- Ba1 F1 P1 Zn1 (100) in P4/nmm: DFT (r2SCAN) surface energy γ 0.68 J/m^2
- CaTcO3 in Pnma, (001) surface: DFT (r2SCAN) surface energy γ 1.61 J/m^2